Computed values

compound	symmetry	case	theory	remark	result
Mg3Sn2ZnO6	P4mm	at 6 GPa	DD-r²SCANH	-	computed direct band gap 2.886 eV
W₂Ru₅	R3̄m	-	PET-OMAD-S (machine-learned potential)	-	lowest ω_opt(Γ) (< 0 if imaginary) 52.86 cm-1
Mg₂YSbO₆	R3	-	DFT (PBEsol)	-	cell volume per atom 12 Å³ per atom
YRh₂GeP	I4mm	-	MACE-MPA-0 (machine-learned potential)	-	heat of formation -1.0 eV/atom
Cr₂AgS₄	Fd3̄m	spins up-up-down-down	LDA (VWN)	-	magnetic moment per atom 0.0 Bohr magnetons per atom
Pt₃Ni₄Cu	I4/mmm	-	PBEsol+DMFT	-	largest persistent d-electron local moment in the paramagnet 0.333 μ_B; max. instantaneous d moment 1.051 μ_B; quasiparticle mass renormalisation 1.752
MoCr4In	F-43m	-	PBEsol+DMFT	-	computed Eg 0.0 eV
Ti₄CdSiC₂	P6̄m2	-	PET-OMAD-S (machine-learned potential)	without LO-TO splitting	highest-frequency Γ mode without LO–TO splitting 658 cm-1